Simulation summary

Formula; Space group; Method; Remark; Result
Ga₄Al₂PSb₅; P3m1, trigonal; GGA-PBEsol; without LO-TO splitting; highest phonon wavenumber at q = 0 (without LO–TO splitting) 340 cm-1
AgInTe₂; C2/m, monoclinic; optB88-vdW; -; density of electronic states g(E) within roughly 0.4 eV on either side of the Fermi level 0.499 states/eV per atom